1. 4H-silicon carbide, defect pair of a Ga atom occupying a Si lattice site and a vanadium atom occupying a Si lattice site, 4H, charge 0, sites Si[4 C, 1.89–1.90 Å] and Si[4 C, 1.88–1.89 Å]: DFT-r2SCAN (remark: such values missed their lab check) initial-state shift in C 1s core-electron binding energy (ΔCEBE) from its perfect-crystal value, for a single atom 1.2 Å from the defect center 0.12 eV, average initial-state C 1s core-level shift (CLS, binding-energy scale) from pristine bulk for 2 atoms in the shell 2.5 Å from the defect center, lower in value of the shell's 2 environments -0.46 eV, carbon 1s initial-state chemical shift in binding energy, referenced to the perfect lattice and averaged over the 2 atoms in the higher-valued of 2 distinct sets lying 2.5 Å from the centre of the defect 0.24 eV, ΔEB(Si 2p) relative to the perfect crystal (initial state, mean of 2 atoms 2.7 Å from the defect centre) -0.04 eV, initial-state shift in C 1s core-electron binding energy (ΔCEBE) from its perfect-crystal value, for a single atom 3.3 Å from the defect center 0.27 eV, initial-state shift in C 1s core-electron binding energy (ΔCEBE) from its perfect-crystal value, for a single atom 3.4 Å from the defect center -0.37 eV
2. carbon (C) [Fd-3m], defect pair of Mg at a substitutional site and Sn at a substitutional site, q = 0: DFT-r2SCAN (remark: such values missed their lab check; one k-point can split like atoms by about 0.3 eV) ΔEB(C 1s) relative to the perfect crystal (initial state, mean of 3 atoms 1.8 Å from the defect centre) -1.54 eV, average initial-state C 1s core-level shift (CLS, binding-energy scale) from pristine bulk for 2 atoms in the shell 2.6 Å from the defect center, lower in value of the shell's 2 environments -0.11 eV, carbon 1s initial-state chemical shift in binding energy, referenced to the perfect lattice and averaged over the 3 atoms in the higher-valued of 2 distinct sets lying 2.6 Å from the centre of the defect 0.98 eV, ΔEB(C 1s) relative to the perfect crystal (initial state, mean of 3 atoms 2.7 Å from the defect centre) -1.74 eV, ΔEB(C 1s) relative to the perfect crystal (initial state, mean of 3 atoms 3.0 Å from the defect centre) 0.91 eV